Zn6InGa8 in R-3, neutral Zn vacancy, 30-atom cell
functional: DFT (PBEsol)
mean outward shift of the defect site's first shell of neighbours: -0.103 Å
largest shift of a host atom: 0.316 Å

In2Si2O7 in C2/m, Se substituting for In, 1 in 6
functional: PET-OMat-S (machine-learned potential)
substitution energy: 4.9 eV